DFT results

r2SCAN+rVV10 gives gallium incorporated on the tin sublattice (Ga_Sn) (site 3 of 6) in Sn6C5Ge (space group P3m1, No. 156) (Ga doping level: 16.7%) a density of electronic states g(E) within roughly 0.4 eV on either side of the Fermi level of 0.092 states/eV per atom. GFN1-xTB (tight binding) gives a neutral hydrogen interstitial (H_i) in Si3C (space group Imm2, No. 44) (supercell of 40 atoms) a density of electronic states g(E) within roughly 0.4 eV on either side of the Fermi level of 0.114 states/eV per atom. PBE predicts that boron incorporated on the carbon sublattice (B_C) (site 4 of 4) in SnSi5C4Ge2 (space group P3m1, No. 156) (1 of 12 replaced) has a density of electronic states g(E) within roughly 0.4 eV on either side of the Fermi level of 0.141 states/eV per atom. PBE gives MoCoSi (space group F-43m, No. 216) (remark: doubtful: the average over energy may be far from the value at the Fermi level itself, and can even change the other way) a density of electronic states g(E) within roughly 0.4 eV on either side of the Fermi level of 1.028 states/eV per atom and a degree of spin polarisation around EF of 36.30 %. LDA predicts that Pd2Si (space group I4/mmm) (under +1.5% of biaxial strain in the (001) plane) has a density of electronic states g(E) within roughly 0.4 eV on either side of the Fermi level of 0.418 states/eV per atom. r2SCAN+D3(BJ) gives zirconium incorporated on the hafnium sublattice (Zr_Hf) in HfTa4C5 (space group R-3m, No. 166) (1 of 4 replaced) a density of electronic states g(E) within roughly 0.4 eV on either side of the Fermi level of 0.274 states/eV per atom. r2SCAN predicts that Ge substituting for As in SrMn2As2 (space group P-3m1) (1 in 12) (remark: not the ground state) has a density of electronic states g(E) within roughly 0.4 eV on either side of the Fermi level of 0.735 states/eV per atom, a degree of spin polarisation around EF of -33.32 %, a total spin moment per cell of 39.38 Bohr magnetons and a largest local magnetic moment (spin contribution) of 3.636 Bohr magnetons. r2SCAN+SOC predicts that a neutral missing titanium atom (v_Ti) in ThTiB4 (space group Cmmm, No. 65) (supercell of 24 atoms) has a density of electronic states g(E) within roughly 0.4 eV on either side of the Fermi level of 0.316 states/eV per atom. PBEsol predicts that a neutral Ti-on-Ru antisite in B2 TiRu (space group Pm-3m) (32-atom cell) has a density of electronic states g(E) within roughly 0.4 eV on either side of the Fermi level of 0.479 states/eV per atom. r2SCAN predicts that platinum incorporated on the cobalt sublattice (Pt_Co) (site 1 of 2) in NbCo3 (space group P4/mmm, No. 123) (16.7% Pt doping, -2% biaxial strain in the (001) plane) has a density of electronic states g(E) within roughly 0.4 eV on either side of the Fermi level of 0.481 states/eV per atom, a degree of spin polarisation around EF of -53.78 %, a total spin moment per cell of 2.756 Bohr magnetons and a largest local magnetic moment (spin contribution) of 0.957 Bohr magnetons. PBE predicts that gold incorporated on the platinum sublattice (Au_Pt) (site 1 of 2) in Co5Pt4Pd (space group P4/mmm, No. 123) (Au doping level: 25%) has a density of electronic states g(E) within roughly 0.4 eV on either side of the Fermi level of 1.177 states/eV per atom, a degree of spin polarisation around EF of -67.44 %, a total spin moment per cell of 10.76 Bohr magnetons and a largest local magnetic moment (spin contribution) of 1.933 Bohr magnetons. PBEsol predicts that a 2D slab of AlSb has a density of electronic states g(E) within roughly 0.4 eV on either side of the Fermi level of 0.523 states/eV per atom.